DFT results

Experimentally, unstrained FeB (Pnma) has a saturation moment per atom of 0.56 μB (extrapolated to 0 K). According to GGA-PBE, FeB (No. 62) (-4.5% uniaxial strain along [100], other dimensions held) has a magnetic moment per atom of 0.52 Bohr magnetons per atom.

At the r²SCAN+rVV10 level, HfSSe (No. 12) (at 6 GPa) (remark: without LO-TO splitting) shows a top zone-centre optical mode of 334 1/cm.

Experiment gives BP (zinc blende, F-43m) a band gap of 2.0 eV. At the r²SCAN+rVV10 level, BP (P63/mmc) (remark: doubtful: the gap is so narrow that the bands may be crossed or inverted) shows a calculated band-gap energy of 0.12 eV.

At the GGA-PBE level, Fe6PtNi (No. 123) (-1.5% uniaxial strain along [100]) shows a density of electronic states g(E) within roughly 0.2 eV on either side of the Fermi level of 0.865 states/eV per atom, a spin polarization near the Fermi level of -59.59 % and a maximum site-projected spin moment of 2.815 μB.